First-principles data

Calculations on NaSbTe2 in R-3m, No. 166 (temperature: 600, carriers: holes, doping: 19) with derived from strained cells' stresses (r²SCAN+rVV10) yield a longitudinal speed of sound of 3.4 km s⁻¹. Calculations on Sc2Be3P4 in P63mc (temperature: 300) with Boltzmann equation in PET-MAD, on a structure that the potential relaxed and DFT didn't yield a direction-averaged lattice thermal conductivity at 300 K from the phonon BTE with a machine-learning interatomic potential of 13.15 W/(m·K), a lattice thermal conductivity along the most conductive direction at 300 K from the Boltzmann transport equation with a machine-learned potential of 16.93 W/(m·K), a smallest principal value of the MLIP-based BTE lattice thermal conductivity tensor at 300 K of 5.60 W/(m·K), a max-to-min anisotropy ratio of the phonon thermal conductivity at 300 K from BTE calculations with a machine-learned force field of 3.02, an average isotopically pure lattice thermal conductivity at 300 K (BTE, machine-learning potential) of 13.15 W/(m·K) and a phonon ⟨Γ/ω⟩ at 300 K (MLIP, BTE) of 0.9 %. Calculations on Cd2SnAs2 in P-3m1 with DFT (r2SCAN) yield a net spin moment of 0.0 μ_B/atom. Calculations on SrYSn6 in P4/mmm, No. 123 (wavelength: 633, thickness: 10) with DFT (PBE) yield a chroma √(a*² + b*²) of 4, an α_sol (flat surface) of 22 %, a visible light transmittance of a 10 nm thick film of 21 % and an energy width of the hyperbolic regime of 0.00 eV.